First-principles data

Crystal	Space group	Case	experiment	Theory	Calculated band-gap energy [eV]
hexagonal InS	P6_3/mmc	two-dimensional crystal, 4L	bulk InS (orthorhombic, Pnnm): band gap = 1.9 eV	LDA	0.87